First-principles data

At the DFT (LDA) level, Ga5Sn [Cmmm] (remark: doubtful: it includes the strain energy of another functional's geometry) shows an energy of formation of 0.04 eV/atom.